First-principles data

According to r²SCAN, a Zn atom (bonded to 4 O; 3.98 Å from the defect) at an O vacancy holding one H (charge +1; as H on metal; the missing O was bonded to 1 In, 1 Ga and 1 Zn; nearest metals Zn at 1.8 Å, In at 2.0 Å, Ga at 2.8 Å, Zn at 3.0 Å and Zn at 3.3 Å) in low-density amorphous InGaZnO<sub>4</sub> (5.24 g/cm³) (remark: not checked against measurements; a learned potential made the glass; the structure isn't a minimum in HSE06; without the cell's charged background, about 0.2 eV higher per unit of positive charge; with the core hole its sign may differ) has an initial-state Zn 1s binding-energy shift (relative to its element's mean in the defect-free film) of -0.37 eV and an initial-state Zn 1s binding-energy shift (relative to the same atom without the defect) of -0.07 eV.